When a C atom (bonded to 3 H and C; one of 3 alike) of intact adsorbed AlEt3 on α-cristobalite SiO2(101) slab with single (Q3) silanols at a coverage of 4.9 nm⁻² (coverage = 0.61/nm2) is calculated with HSE06 ΔSCF on r²SCAN+rVV10 geometries (remark: not checked against measurements), the C 1s chemical shift ΔE_b against C with 3 H and one C as neighbours in a free triethylaluminium (TEAl) molecule is -0.91 eV.
When a C atom (bonded to H, C and N; 1.5 Å above the adsorbate-free surface's top heavy atom) of intact adsorbed imidazole on hydroxylated monoclinic HfO2(-111), with 2.3 terminal OH and 2.3 bridging OH per nm² (coverage 0.76 per nm²) is calculated with PBEsol ΔSCF on r²SCAN+rVV10 geometries (remark: not checked against measurements), the core-level C 1s binding-energy shift (relative to C bonded to H, C and N in gaseous imidazole, 1.37 and 1.37 Å from its heavy neighbours) is 0.31 eV.